| formula | space group | system | method | remark | net magnetic moment μ [Bohr magnetons per atom] | measured |
|---|---|---|---|---|---|---|
| Ba2LuRuO6 | Fm-3m | started as R-3 | HSE06 hybrid DFT | not the ground state | 0.30 | - |
| Eu3HgSTe3 | R3m, rhombohedral | +3% equibiaxial strain in (11-20), other strain components zero | DFT (PBEsol) | - | 2.61 | - |
| VHfNbS6 | R3, rhombohedral | - | rev-vdW-DF2 | - | 0.18 | - |
| VBAsO | P4/nmm, tetragonal | - | DFT (PBEsol) | - | 0.66 | - |
| Fe5GaSn2 | P4/mmm, tetragonal | - | DFT (PBEsol) | - | 1.14 | - |
| La2NiAlO6 | R-3, rhombohedral | antiferromagnetic order between adjacent (10-11) planes | HSE06 hybrid DFT | - | 0.00 | - |
| V5Ru4Co | P4/mmm, tetragonal | -0.75% (001) biaxial strain | r2SCAN meta-GGA | - | 0.54 | - |
| Pt3Mn4 | R3, rhombohedral | at a pressure of 20 GPa | HSE12s | not the ground state | 2.57 | - |
| MnPd5Bi | P4/mmm, tetragonal | ↑↑ spin arrangement | optB86b-vdW | - | 0.64 | - |
| FeF2 | I4/mmm | - | PBEsol+SOC | - | 0.00 | FeF2 (amorphous): saturation moment per atom 1.3 μB (film, approximate; saturated at high field, below 21 K, magnetization) |
| Fe2CoMn3Ni2 | R3m, rhombohedral | - | DFT (PBEsol) | doubtful | 0.35 | - |
| Li2RuBr6 | R-3, rhombohedral | - | revTPSS | - | 0.22 | - |